When Cu2 Ge2 Sr1 (I4/mmm) is calculated with HSE, the calculated electronic band gap is 0.00 eV.
We ran PET-OMAD-S (machine-learned potential) on Al1 As3 Ga4 N2 (C2) (remark: without LO-TO splitting) and found that its highest optical phonon frequency at Γ is 577 cm^-1.
When Al2 Ga3 In1 N6 (P3m1) is calculated with BLYP, the calculated smallest valence-to-conduction band gap at the same k-point is 0.982 eV.
We ran optB88-vdW on Cs2 I4 Se1 (I4/mmm) (remark: without LO-TO splitting) and found that its highest optical phonon frequency at Γ is 137 cm^-1.
When PdCu2Sn2 (P-6m2) is calculated with PET-MAD-S 1.6 (machine-learned potential), the C44 is 24.14 GPa, the Poisson's ratio from the Hill-averaged bulk and shear moduli is 0.352, the polycrystalline longitudinal sound velocity is 4.101 km/s, the shear sound speed (polycrystalline) is 1.958 km/s and the Debye temperature derived from elastic moduli is 250.1 K.
When La1 P2 Y1 (P4/mmm) is calculated with HSE12s (remark: without LO-TO splitting), the highest optical phonon frequency at Γ is 279 cm^-1.
We ran GGA-PBEsol on Br6 Ni1 Ra1 (R-3m) and found that its ΔH_f is -1.07 eV atom⁻¹.
We ran RS-DDH on Ge1 O4 Sr2 (I4/mmm) ((001) in-plane biaxial strain of +1%) and found that its calculated smallest valence-to-conduction band gap at the same k-point is 5.802 eV.
We ran WC on Al1 Rh2 Ta1 (Fm-3m) and found that its ΔH_f is -0.69 eV atom⁻¹.
We ran r²SCAN on Ge1 Mo1 Si3 V1 (Cm) and found that its lowest optical phonon frequency at Γ (imaginary shown as negative) is 186.2 cm^-1.
We ran GGA-PBEsol on Ag1 Fe1 O4 (I-4) (using the RuAgO4 cell parameters) (remark: without LO-TO splitting) and found that its highest optical phonon frequency at Γ is 834 cm^-1.
When Au2 Ga1 La1 Zn1 (I-4m2) is calculated with vdW-DF-cx (remark: doubtful: it relaxed to a cell whose proportions differ from the given one's by over 8%; without LO-TO splitting), the highest optical phonon frequency at Γ is 183 cm^-1.